Simulation summary

FeCo3S4 (I-42m); LDA; density of states within about 0.4 eV of the Fermi level 0.765 states/eV per atom; largest spin moment on one atom 0.000 μB
Nb2RuCu (P4/mmm); r2SCAN+rVV10; density of states within about 0.2 eV of the Fermi level 0.762 states/eV per atom; mean Fermi velocity 5.067 10⁵ m/s
Mg2Ba2P2O (No. 194); GGA-PBEsol; formation energy -1.5 eV/atom
Zn3AuBa (No. 107); HSE (remark: doubtful: it relaxed to a cell whose proportions differ from the given one's by over 8%); computed band gap 0.0 eV
Mg4SiGeO8 (No. 156); HSE (remark: doubtful: it includes the strain energy of another functional's geometry); energy of mixing from Mg2SiO4 and Mg2GeO4 in the P-3m1 structure 0.992 meV/atom
Au2CuAl (P4/mmm); LDA; formation energy -0.3 eV/atom
Y2Zn (No. 123); WC; computed band gap 0.0 eV
Zr2In2N (R-3m); r²SCAN; volume 19 Å³/atom
Zn2Pb4S3Se3 (No. 156); LDA; volume 28 Å³/atom
InPtZr (No. 216); MS1; density of states within about 0.2 eV of the Fermi level 1.903 states/eV per atom; mean Fermi velocity 1.640 10⁵ m/s
ReWSSe3 (No. 31); HISS; density of states within about 0.4 eV of the Fermi level 0.290 states/eV per atom
yttrium fluorosulfide (No. 62); r2SCAN+D3(BJ); computed smallest direct gap 3.801 eV
BaMg2P2 (P-3m1); GGA-PBEsol (remark: without LO-TO splitting); highest zone-center phonon frequency 302 cm-1
AlSiP (No. 156), (0001) in-plane biaxial strain of -1.5%; r²SCAN; volume 20 Å³/atom
MoTi2Si (No. 131); GGA-PBEsol (remark: doubtful); phonon-limited resistivity at 300 K 81 μΩ cm
MgSrSF2 (No. 99); MS2; formation energy -3.0 eV/atom
Al4N3P (P-43m), +2.25% biaxial strain in the (001) plane; PET-MAD-S 1.6 (machine-learned potential); energy relative to the unstrained cell 9.923 meV/atom; mean in-plane stress, positive in tension 5.430 GPa
CuSrAsF (No. 129), [100], [001] shear strain component = +1.12%; GGA-PBEsol; lowest optical phonon at the zone centre (negative if imaginary) 57.03 cm⁻¹
Sn2Bi2STe4 (P-3m1); LAK; hole mass (harmonic mean over directions) 0.137 m_e
CaMgTe2 (No. 123); PBEsol+D3; bulk modulus 47 GPa
Ga4AsP3 (No. 8); r²SCAN; density 4.451 g/cm³; mean distance to the nearest neighbour 2.369 Å; lattice constant a 14.45 Å; lattice constant b 3.879 Å; lattice constant c 6.717 Å; β of the conventional cell 117.7 °
Al6RuNiRh4 (No. 139); GGA-PBEsol; lowest optical phonon at the zone centre (negative if imaginary) 121.1 cm⁻¹
Al10AgCu (No. 12); optPBE-vdW; density of states within about 0.4 eV of the Fermi level 0.392 states/eV per atom; energy of mixing from AgAl5 and CuAl5 in the P-3m1 structure 6.560 meV/atom
CsCl-type PdLi (No. 221), (111) in-plane biaxial strain of +2%; HSE; lowest optical phonon at the zone centre (negative if imaginary) 334.2 cm⁻¹